Computed values

Al vacancy near the SiO2/polar-Al0.25Ga0.75N interfaces, 0.6 Å into the Al0.25Ga0.75N from interface 1, the metal face, (0001), of Al0.25Ga0.75N against SiO2, at a site bonded to 3 N + 1 O
functional: DFT-HSE06
remark: one site in one model; a metastable level; a broken-symmetry spin state; this method missed its lab check
transition level above valence band of Al0.25Ga0.75N (0/-1): 1.27 eV
transition level below conduction band of Al0.25Ga0.75N (0/-1): 2.45 eV
transition level above valence band of amorphous SiO2 (0/-1): 2.25 eV
transition level below conduction band of amorphous SiO2 (0/-1): 5.22 eV